Calculated properties

Calculations on SiO₂ (space group I-4) with GGA-PBEsol yield a lattice parameter along the a axis of 8.771 Å and a unit-cell parameter c of 5.025 Å. Calculations on GaAl5As6 (space group Cm) with GGA-PBE yield a lattice parameter along the a axis of 15.04 Å, a lattice constant b of 4.052 Å and a unit-cell parameter c of 9.671 Å. Calculations on HfZrNb₂O₈ (space group I-42m) with MACE-MPA-0 (machine-learned potential) yield a mean atomic volume of 11.2 Å³ per atom. Calculations on the (001) surface of Li4PH (space group I41/a) (15.1 Å film) with GGA-PBEsol yield an E_vac − E_CBM of 2.16 eV.